Simulation summary

crystal, case, theory, remark, "monolayer thickness (from the uncoated surface's top atom to the molecules', not counting H) [Å]"
pristine (111) facet of Cu, "ordered monolayer of the thiol C2H6S (R-SH → RS* + ½ H2, R = ethyl), 4.55 molecules/nm², 1 per cell", rev-vdW-DF2, this kind of calculation missed its lab check; without the metal adatoms that real thiolates bind, 3.8